Calculated properties

compound; case; functional; QTAIM charge of Fe [e]; atomic moment of iron by Hirshfeld analysis [μ_B]; net magnetic moment (spin) [μ_B]; d_min(Fe–S) [Å]; d_min(Fe–Hf) [Å]
Fe adatom on a free-standing 1T-HfS2 monolayer containing a single top-layer S vacancy; where it lands from above; r2SCAN+rVV10; 0.04; 2.91; 2; 2.33; 2.68